[r²SCAN] 4H-SiC, complex of chlorine on the carbon site and hydrogen at an interstitial site (Cl_C–Hᵢ), k-type C site, M = 1 μB (q = +1), M = 0 μB (q = 0), metastable structure at q = 0 (remark: depends on the cell's size; such values missed their lab check): emission width at 0 K (hole capture at charge 0) = 0.44 eV
[DD-r2SCAN] cubic BAs (F-43m), Mn on B's site, net spin 4 μB at charge 0 and 5 μB at charge -1 (remark: such values missed their lab check): emission width at 0 K (electron capture at charge 0) = 0.11 eV, emission width at 0 K (hole capture at charge -1) = 0.10 eV
[HISS] rutile TiO₂, technetium on the titanium site (TcTi), N↑ − N↓ equivalent to 3 μB at q = 0 and 2 μB at q = -1 (remark: a lower electronic state was found; depends on the cell's size; the host also self-traps holes; such values missed their lab check): emission width at 0 K (hole capture at charge -1) = 0.57 eV
[DD-r2SCAN] HfO2 (Pca21), C on O's site, on the O site with 4 Hf neighbours at a mean 2.18 Å, net spin 1 μB at charge -1 and 0 μB at charge -2 (remark: such values missed their lab check): emission width at 0 K (electron capture at charge -1) = 0.50 eV, emission width at 0 K (hole capture at charge -2) = 0.49 eV
[DD-r2SCAN] diamond cubic Si (Fd-3m, cubic), complex of substitutional tellurium and substitutional tellurium (TeSi–TeSi), N↑ − N↓ equivalent to 1 μB at q = +1 and 0 μB at q = 0 (remark: depends on the cell's size; such values missed their lab check): emission width at 0 K (electron capture at charge +1) = 0.03 eV, emission width at 0 K (hole capture at charge 0) = 0.03 eV
[HSE] ordered Hf₀.₅Zr₀.₅O₂ (Pc, monoclinic), complex of tungsten on the hafnium site and hydrogen at an interstitial site (W_Hf–Hᵢ), M_tot = 1 μ_B at q = +2, M_tot = 2 μ_B at q = +1, metastable state at q = +2 (remark: the pair isn't bound at some charges; such values missed their lab check): emission width at 0 K (electron capture at charge +2) = 0.55 eV